Relaxed structures from a DFT study of these cases:
- a Si dangling bond (backed by two Si and one Ge, a centre of the Pb family) with added H near the interface of SiO2 on Si0.5Ge0.5(001) strained to Si
- a Si dangling bond (backed by two Si and one Ge, a centre of the Pb family) near the interface of SiO2 on Si0.5Ge0.5(001) strained to Si

They can include metastable forms and reference structures, such as a clean host or a free molecule. Learned potentials proposed many of the starting structures, and made any amorphous part.

A periodic cell (Ge44H6O69Si89), relaxed in r2SCAN:
208
Lattice="10.8886 0 0 0 10.8886 0 0.5626 0.159 30.5215" pbc="T T T"
O 2.869 8.158 0.13
O 8.382 2.669 0.251
Si 4.405 4.141 0.633
Si 1.696 7.086 0.583
Si 3.939 9.32 0.621
Si 1.322 1.243 0.702
Si 9.146 9.101 0.746
Si 7.29 1.542 0.764
Si 9.448 3.785 0.838
Si 7.509 7.35 0.754
Si 2.806 5.394 1.861
Ge 5.629 8.231 1.933
Ge 5.731 2.8 2.05
Si 8.318 5.498 1.992
Ge 0.149 8.234 1.962
Si 2.82 10.881 1.993
Si 8.292 10.822 2.114
Ge 0.115 2.64 2.168
Ge 4.217 6.764 3.295
Ge 4.227 1.387 3.35
Si 1.542 4.086 3.389
Ge 9.723 6.792 3.42
Si 1.506 9.557 3.422
Si 7.032 4.162 3.469
Si 6.889 9.553 3.475
Ge 9.635 1.268 3.552
Si 2.893 8.178 4.731
Si 2.901 2.767 4.776
Si 8.337 2.77 4.848
Ge 0.183 5.401 4.842
Ge 5.569 5.439 4.824
Si 8.319 8.195 4.783
Ge 0.168 10.818 4.918
Ge 5.544 10.901 4.859
Ge 1.567 1.394 6.221
Ge 6.977 1.397 6.232
Si 4.208 4.084 6.221
Ge 1.585 6.819 6.199
Ge 6.99 6.828 6.214
Si 4.173 9.512 6.208
Si 9.637 9.489 6.25
Si 9.678 4.075 6.251
Ge 5.599 2.777 7.641
Si 2.885 5.423 7.622
Si 8.318 5.418 7.615
Ge 0.168 8.173 7.624
Ge 5.6 8.221 7.624
Si 2.858 10.855 7.614
Si 8.322 10.874 7.612
Ge 0.179 2.762 7.659
Ge 4.204 1.354 8.999
Ge 9.652 1.361 9.042
Si 6.997 4.1 9.044
Ge 4.221 6.805 9.032
Ge 9.674 6.777 9.025
Si 1.526 9.531 9.03
Si 7.004 9.55 9.021
Si 1.564 4.103 9.053
Si 2.898 2.741 10.42
Si 8.327 2.766 10.45
Si 2.876 8.204 10.42
Si 8.338 8.183 10.397
Ge 11.032 10.848 10.45
Ge 5.626 10.902 10.398
Ge 5.619 5.428 10.452
Ge 11.058 5.416 10.466
Ge 1.571 1.349 11.823
Si 4.228 4.072 11.828
Ge 7.036 6.814 11.848
Si 4.263 9.544 11.761
Si 9.623 9.511 11.83
Ge 6.955 1.407 11.861
Si 9.674 4.08 11.866
Ge 1.55 6.836 11.87
Ge 11.067 2.723 13.231
Si 2.915 5.405 13.217
Ge 5.621 8.233 13.188
Si 8.241 10.82 13.202
Si 2.98 10.869 13.173
Ge 5.589 2.812 13.324
Si 8.356 5.429 13.286
Ge 11.007 8.225 13.274
Ge 9.578 1.324 14.532
Si 1.741 9.42 14.514
Si 1.569 4.082 14.603
Ge 4.34 6.764 14.58
Ge 4.194 1.384 14.714
Si 7.011 4.149 14.733
Ge 9.641 6.83 14.74
Si 6.916 9.543 14.683
O 1.21 10.415 15.698
Si 2.916 8.038 15.941
Si 8.319 2.692 16.005
Ge 11.094 5.392 16.033
Si 2.929 2.868 16.109
Ge 5.759 5.61 16.149
Si 8.232 8.214 16.106
Ge 5.565 10.89 16.149
Si 10.738 0.233 16.238
Si 9.999 3.716 17.272
Si 4.111 4.483 17.346
Si 3.962 9.563 17.338
Si 7.214 1.173 17.439
O 2.101 2.171 17.37
Si 1.78 6.542 17.356
Si 9.309 9.766 17.44
Si 0.506 1.902 17.646
Ge 6.881 7.141 17.771
O 2.939 5.507 17.9
H 2.964 10.47 17.971
O 8.221 10.882 17.987
H 9.561 4.168 18.598
O 1.045 7.218 18.646
O 6.72 2.01 18.748
O 4.894 3.911 18.653
O 9.923 8.97 18.74
Si 5.305 8.547 18.904
O 11.159 1.289 19.128
Si 6.226 3.399 19.411
O 7.44 4.482 19.442
Si 10.596 7.663 19.438
O 9.548 6.414 19.474
Si 7.962 6.023 19.66
O 5.91 9.822 19.766
O 4.707 7.511 20.041
Si 10.864 1.236 20.697
O 5.765 3.115 20.916
O 11.052 8.114 20.924
O 9.268 1.134 21.023
O 4.629 0.767 21.323
O 0.573 2.585 21.322
O 7.722 6.33 21.252
Si 5.607 10.375 21.265
O 0.663 10.764 21.27
O 3.188 2.909 21.578
Si 4.523 7.64 21.652
Si 4.664 2.319 21.785
Si 10.919 9.406 21.892
O 7.003 10.832 21.915
O 1.552 4.936 21.963
O 3.002 7.232 22.009
Si 8.565 0.194 22.149
O 4.88 9.168 22.075
Si 1.729 3.319 22.16
O 9.333 9.656 22.151
O 5.491 6.646 22.471
Si 6.991 6.095 22.685
Si 2.311 6.045 22.861
O 6.979 4.532 23.131
O 5.188 2.51 23.308
O 0.783 9.126 23.286
O 8.751 0.911 23.578
O 3.473 5.223 23.635
O 1.506 2.829 23.68
O 7.67 6.947 23.886
O 1.343 6.668 23.988
Si 6.207 3.486 24.112
H 1.993 3.245 24.399
Si 0.649 8.043 24.473
O 9.996 7.727 24.745
O 7.224 2.552 24.948
Si 8.104 1.195 25.021
O 5.361 4.364 25.18
Si 3.936 5.112 25.168
Si 8.565 7.201 25.21
O 7.191 10.801 25.451
O 2.773 4.198 25.843
O 4.054 6.574 25.831
O 1.321 8.609 25.811
O 9.336 1.438 26.039
O 8.721 5.798 26.022
O 7.948 8.348 26.184
O 5.433 8.839 26.224
H 2.82 10.582 26.338
Si 6.885 9.546 26.437
O 0.781 2.682 26.693
Si 4.545 7.665 26.923
Si 2.137 9.431 26.938
Si 2.061 3.556 27.143
Si 10.172 2.235 27.162
O 9.373 3.611 27.503
Si 8.987 5.19 27.499
O 3.244 8.395 27.557
O 3.153 2.609 27.861
O 5.312 4.166 27.927
O 6.938 10.158 27.943
O 5.42 6.847 28.026
O 1.662 4.776 28.112
O 1.109 9.968 28.069
O 5.428 1.463 28.245
O 10.214 6.036 28.175
O 7.626 5.37 28.348
O 10.357 1.19 28.393
Si 4.608 2.826 28.527
Si 6.04 5.463 28.603
Si 6.183 0.235 29
Si 0.602 5.543 29.055
Si 11.029 10.768 29.086
O 9.92 9.742 29.688
O 1.412 6.741 29.779
H 7.775 7.28 29.844
O 5.103 10.228 29.813
O 7.266 0.913 29.982
O 4.464 3.122 30.116
O 10.917 4.483 30.119
H 2.448 2.293 30.211
O 5.766 5.394 30.207
O 0.953 0.33 30.405
